DFT-r2SCAN predicts that LaZn3B in Pm-3m (at 4 GPa) has a volume of 16.6 Å³ per atom. DFT-PBE gives TaNbAsP in Imm2 a volume of 16.8 Å³ per atom.